{"compound": "amorphous In-Ga mixed oxide with a molar In-to-Ga ratio of 2:1", "system": "In atom (bonded to 6 O; 3.84 Å from the defect) at interstitial H (charge -1; as a hydroxyl; nearest metals In at 2.6 Å, In at 2.8 Å, In at 2.8 Å, In at 2.8 Å and Ga at 2.8 Å)", "method": "LAK on r2SCAN geometries", "remark": "such values missed their lab check, which had only other elements; a learned potential made the glass; metals trap two of the electrons, and in HSE06 such forms are almost never as stable as charge +1; includes a lasting rearrangement of the glass", "quadrupole coupling C_Q of ¹¹⁵In [MHz]": -282}
{"compound": "amorphous InGaZnO_x (In/Ga/Zn molar ratio 3/1/1)", "system": "In atom (bonded to 5 O; 3.24 Å from the defect) at interstitial H (charge -1; as H on metal; nearest metals Zn at 1.7 Å, In at 1.8 Å, Zn at 2.8 Å, Ga at 3.1 Å and In at 3.2 Å)", "method": "r²SCAN", "remark": "such values missed their lab check, which had only other elements; a learned potential made the glass; usually not the lowest form at this charge", "quadrupole coupling C_Q of ¹¹⁵In [MHz]": -213, "field-gradient asymmetry η": 0.65}
{"compound": "amorphous In-Zn mixed oxide with a molar In-to-Zn ratio of 5:1", "system": "In atom (bonded to 5 O; 3.88 Å from the defect) at an O vacancy with one H 2.8 Å away (charge -1; as H on metal; the missing O was bonded to 2 In and 1 Zn; the metals nearest to the vacant site are In at 1.8 Å, Zn at 1.9 Å, In at 2.5 Å, Zn at 2.7 Å and In at 3.6 Å)", "method": "r²SCAN", "remark": "such values missed their lab check, which had only other elements; a learned potential made the glass; it may ionize in a larger cell; metals trap two of the electrons, and in HSE06 such forms are almost never as stable as charge +1", "quadrupole coupling C_Q of ¹¹⁵In [MHz]": 233, "field-gradient asymmetry η": 0.76}
{"compound": "amorphous InGaZnO_x (In/Ga/Zn molar ratio 2/3/1)", "system": "In atom (bonded to 7 O; to 6 O without the defect; 2.40 Å from the defect) at an O vacancy (charge +2; the missing O was bonded to 3 In and 1 Ga; nearest metals In at 2.4 Å, In at 2.4 Å, In at 2.5 Å, Ga at 2.6 Å and Ga at 2.6 Å)", "method": "r²SCAN", "remark": "such values missed their lab check, which had only other elements; a learned potential made the glass; includes a lasting rearrangement of the glass", "quadrupole coupling C_Q of ¹¹⁵In [MHz]": -99, "field-gradient asymmetry η": 0.68}
{"compound": "amorphous InGaZnO_x (In/Ga/Zn molar ratio 3/2/1)", "system": "In atom (bonded to 6 O; 3.83 Å from the defect) at interstitial H (charge -1; as H on metal; nearest metals Ga at 1.5 Å, In at 2.3 Å, Ga at 3.4 Å, Ga at 3.7 Å and Zn at 3.8 Å)", "method": "HSE06 on r2SCAN geometries", "remark": "such values missed their lab check, which had only other elements; a learned potential made the glass; usually not the lowest form at this charge; includes a lasting rearrangement of the glass", "quadrupole coupling C_Q of ¹¹⁵In [MHz]": 417}
{"compound": "non-crystalline In2O3", "system": "In atom (bonded to 5 O; to 6 O without the defect; 3.10 Å from the defect) at interstitial H (charge -1; as a hydroxyl; nearest metals In at 2.5 Å, In at 2.7 Å, In at 2.8 Å, In at 2.9 Å and In at 2.9 Å)", "method": "LAK on r2SCAN geometries", "remark": "such values missed their lab check, which had only other elements; a learned potential made the glass; it may ionize in a larger cell; metals trap two of the electrons, and in HSE06 such forms are almost never as stable as charge +1; includes a lasting rearrangement of the glass", "quadrupole coupling C_Q of ¹¹⁵In [MHz]": 214}
{"compound": "amorphous In-Zn mixed oxide with a molar In-to-Zn ratio of 1:2", "system": "In atom (bonded to 5 O; 3.19 Å from the defect) at interstitial H (charge -1; as H on metal; nearest metals In at 1.9 Å, Zn at 2.0 Å, In at 2.2 Å, In at 3.2 Å and In at 3.2 Å)", "method": "r²SCAN", "remark": "such values missed their lab check, which had only other elements; a learned potential made the glass; usually not the lowest form at this charge", "quadrupole coupling C_Q of ¹¹⁵In [MHz]": -278, "field-gradient asymmetry η": 0.72}
{"compound": "amorphous In-Ga mixed oxide with a molar In-to-Ga ratio of 3:1", "system": "In atom (bonded to 5 O at 2.05 to 2.22 Å), defect-free, melt-quenched sample 8", "method": "HSE06 on r2SCAN geometries", "remark": "such values missed their lab check, which had only other elements; a learned potential made the glass", "quadrupole coupling C_Q of ¹¹⁵In [MHz]": -212}
{"compound": "amorphous In-Zn mixed oxide with a molar In-to-Zn ratio of 2:1", "system": "In atom (bonded to 6 O; 3.93 Å from the defect) at an O vacancy (charge +2; the missing O was bonded to 4 In; nearest metals In at 2.4 Å, In at 2.4 Å, In at 2.7 Å, In at 2.9 Å and Zn at 3.6 Å)", "method": "LAK on r2SCAN geometries", "remark": "such values missed their lab check, which had only other elements; a learned potential made the glass", "quadrupole coupling C_Q of ¹¹⁵In [MHz]": -349}
{"compound": "amorphous InGaZnO_x (In/Ga/Zn molar ratio 10/1/1)", "system": "In atom (with a share of the trapped electrons; neighbours O at 2.12, 2.12, 2.23 and 2.23 Å; nearest metal In at 2.88 Å; 3.61 Å from the defect) at an O vacancy (charge 0; the missing O was bonded to 3 In; nearest metals In at 2.1 Å, In at 2.2 Å, In at 2.8 Å, In at 3.6 Å and In at 3.6 Å)", "method": "r²SCAN", "remark": "such values missed their lab check, which had only other elements; a learned potential made the glass; it may ionize in a larger cell; includes a lasting rearrangement of the glass", "quadrupole coupling C_Q of ¹¹⁵In [MHz]": 238, "field-gradient asymmetry η": 0.53}
{"compound": "amorphous In-Ga mixed oxide with a molar In-to-Ga ratio of 1:2", "system": "In atom (bonded to 5 O and 1 H; to 6 O without the defect; 1.94 Å from the defect) at an O vacancy holding one H (charge +1; as H on metal; the missing O was bonded to 1 In and 2 Ga; nearest metals Ga at 1.7 Å, In at 2.0 Å, Ga at 2.6 Å, Ga at 3.3 Å and In at 3.4 Å)", "method": "r²SCAN", "remark": "such values missed their lab check, which had only other elements; a learned potential made the glass", "quadrupole coupling C_Q of ¹¹⁵In [MHz]": -304, "field-gradient asymmetry η": 0.30}
{"compound": "amorphous In-Ga-Zn oxide (In:Ga:Zn = 5:1:3)", "system": "In atom (bonded to 6 O; 3.67 Å from the defect) at an O vacancy (charge 0; the missing O was bonded to 1 In, 1 Ga and 1 Zn; nearest metals Ga at 1.4 Å, Zn at 1.6 Å, In at 2.1 Å, Zn at 3.3 Å and Zn at 3.4 Å)", "method": "r²SCAN", "remark": "such values missed their lab check, which had only other elements; a learned potential made the glass", "quadrupole coupling C_Q of ¹¹⁵In [MHz]": -136, "field-gradient asymmetry η": 0.47}
{"compound": "amorphous In-Zn mixed oxide with a molar In-to-Zn ratio of 1:1", "system": "In atom (bonded to 6 O at 2.09 to 2.31 Å), defect-free, melt-quenched sample 7", "method": "HSE06 on r2SCAN geometries", "remark": "such values missed their lab check, which had only other elements; a learned potential made the glass", "quadrupole coupling C_Q of ¹¹⁵In [MHz]": 144}
{"compound": "amorphous In-Ga-Zn oxide (In:Ga:Zn = 4:1:1)", "system": "In atom (bonded to 5 O; 3.10 Å from the defect) at interstitial H (charge -1; as a hydroxyl; nearest metals Zn at 2.4 Å, In at 2.7 Å, In at 3.1 Å, Ga at 3.1 Å and Ga at 3.2 Å)", "method": "r²SCAN", "remark": "such values missed their lab check, which had only other elements; a learned potential made the glass; it may ionize in a larger cell; metals trap two of the electrons, and in HSE06 such forms are almost never as stable as charge +1; includes a lasting rearrangement of the glass", "quadrupole coupling C_Q of ¹¹⁵In [MHz]": -85, "field-gradient asymmetry η": 0.62}
{"compound": "amorphous In-Ga oxide (In:Ga = 1:1)", "system": "In atom (bonded to 6 O; 3.41 Å from the defect) at interstitial H (charge +1; as a hydroxyl; nearest metals In at 2.6 Å, In at 2.6 Å, In at 3.0 Å, In at 3.4 Å and In at 3.4 Å)", "method": "HSE06 on r2SCAN geometries", "remark": "such values missed their lab check, which had only other elements; a learned potential made the glass", "quadrupole coupling C_Q of ¹¹⁵In [MHz]": 251}
{"compound": "amorphous InGaZnO_x (In/Ga/Zn molar ratio 2/1/2)", "system": "In atom (bonded to 5 O; 4.00 Å from the defect) at an O vacancy holding one H (charge +1; as H on metal; the missing O was bonded to 1 In, 1 Ga and 1 Zn; nearest metals Ga at 1.7 Å, In at 2.3 Å, Zn at 2.4 Å, In at 3.3 Å and Zn at 3.3 Å)", "method": "HSE06 on r2SCAN geometries", "remark": "such values missed their lab check, which had only other elements; a learned potential made the glass", "quadrupole coupling C_Q of ¹¹⁵In [MHz]": 189}